Calculated properties

Y5Bi4Se (I4/m), (100) surface, 9.7 Å film; DFT (PBEsol); surface energy γ 0.81 J m-2
tetragonal Ga₄GeSb₂Te (#121), Al dopant on a Ga site, substitution level 1/16; r2SCAN meta-GGA; lattice parameter a 6.061 Å; lattice parameter c 12.08 Å; mean distance between the dopant and its 4 nearest neighbours 2.627 Å; change in average atomic volume 0.127 %
B20 PdAl, (110) face, film thickness 3.4 Å; r2SCAN meta-GGA; surface energy γ 1.75 J m-2
Fe4PtNi3 (P4/mmm); v2-sregTM; average DOS within approximately ±0.4 eV of the Fermi level 0.687 states/eV per atom; spin polarisation near the Fermi level -48.02 %; largest local magnetic moment (spin contribution) 2.786 Bohr magnetons
triclinic CaGe₂O₅, W dopant on a Ca site, substitution level 1/4; r2SCAN meta-GGA; lattice parameter a 5.406 Å; b 5.606 Å; lattice parameter c 6.943 Å; change in average atomic volume 1.145 %
V3Se4 (P63/m), (0001) surface, 6.6 Å film; r2SCAN meta-GGA; average DOS within approximately ±0.2 eV of the Fermi level 0.835 states/eV per atom
orthorhombic Pd₆Al₅ (#71), (001) face, film thickness 12.9 Å; DFT (PBEsol); calculated VBM–CBM gap 0.00 eV
scheelite LuNbO4 (I41/a), (001) surface, 10.7 Å film; HISS; CBM depth below vacuum 3.02 eV
tetragonal HfZr₂Cu (#123), (110) face, film thickness 4.4 Å; optB88-vdW; calculated VBM–CBM gap 0.00 eV
ilmenite-type ZnTiO3 (R-3); PET-MAD-S 1.6+D3(BJ) (machine-learned potential); bulk modulus K 187 GPa
La4CoSnBi (P21/m), neutral Co-on-Sn antisite, 28-atom cell; HSE06 hybrid DFT; average DOS within approximately ±0.4 eV of the Fermi level 0.502 states/eV per atom
orthorhombic Mg₄YAg (#51); DFT (PBEsol); formation energy -0.14 eV/atom